First-principles data

1. CrTiCSi (R3m), with the lattice vectors of TiMoCSi: PBEsol computed bandgap 0.0 eV
2. Al₂Cu₃Ag₃ (R-3m): EAM (force field) (remark: without LO-TO splitting) highest-frequency Γ mode without LO–TO splitting 242 cm⁻¹
3. SnGeSi2O8 (Pm), +2% biaxial strain in the (001) plane: GW (G0W0@PBE) computed minimum vertical band gap 4.171 eV
4. KLiMn2O4 (Pmm2): PBEsol largest on-site spin moment 3.598 μB
5. Al₅Ir (R-3c), (0001) biaxial strain, ε = -0.8%: PBE DOS within ~0.4 eV of EF 0.396 states/eV per atom
6. Zr₂SnCGe₂ (P3m1): PBEsol heat of formation 0.2 eV atom⁻¹
7. Ni₂NH (P-4m2), 4 GPa: PBEsol mean atomic volume 8 Å³ per atom
8. CuKH₃ (I4/mcm), [110] axis strained uniaxially by +2.4%: WC (remark: doubtful: it relaxed to a cell whose proportions differ from the given one's by over 8%; without LO-TO splitting) highest-frequency Γ mode without LO–TO splitting 1615 cm⁻¹
9. Al₃GaSb₂As₂ (Pm), uniaxially strained by +2% along [010], zero transverse strain: PBEsol softest optical mode frequency at q = 0 (negative if unstable) 49.84 cm⁻¹
10. Sn₂CuAg₅ (Pmm2), ε_biax = +3% in the (001) plane, all other strains zero: PBEsol DOS within ~0.2 eV of EF 0.271 states/eV per atom, mean in-plane stress σ∥ (positive = tensile) 5.678 GPa
11. NbYMg₂O₆ (Cc): r2SCAN+rVV10 computed minimum vertical band gap 3.962 eV
12. MoW₂O₉ (Cmmm): PET-OMAD-S (machine-learned potential) B0 173 GPa